{"formula": "rock-salt SrO", "sg": "Fm3̄m, #225", "case": "silver substituting for strontium, 12.5% Ag doping", "xc": "WC", "theoretical gap between filled and empty levels [eV]": 0.000}
{"formula": "Ta₂AsP", "sg": "Imm2, #44", "case": "(010) facet, 6.8 Å thick", "xc": "PBE", "mean distance to the nearest neighbour [Å]": 2.524, "distance between the film's outermost nuclei [Å]": 5.679, "shortest distance between two atoms [Å]": 2.485}
{"formula": "IrCoSi2", "sg": "P21", "xc": "SevenNet-0 (machine-learned potential)", "formation energy [eV per atom]": -0.60}
{"formula": "ZnMg₃O₄", "sg": "R3̄m, #166", "xc": "PBEsol", "formation energy [eV per atom]": -2.43}
{"formula": "MoNbSe₄", "sg": "P6̄m2, #187", "case": "bismuth substituting for molybdenum, 1-in-4 replacement", "xc": "PET-OMat-S (machine-learned potential)", "remark": "doubtful: it includes the strain energy of another functional's geometry", "substitution energy [eV]": 4.04}
{"formula": "ZnMgSe₂", "sg": "P6₃mc, #186", "case": "(101̄0) facet, 3.6 Å thick", "xc": "PBE", "surface energy [J/m²]": 0.28}
{"formula": "VTiO₄", "sg": "Cmmm, #65", "xc": "MACE-MPA-0 (machine-learned potential)", "volume [Å³ per atom]": 10.6}
{"formula": "HfCdAs₂O₈", "sg": "I4̄m2, #119", "case": "(100) facet, 3.4 Å thick", "xc": "PBE", "remark": "doubtful: it includes the strain energy of another functional's geometry", "surface energy [J/m²]": 0.58}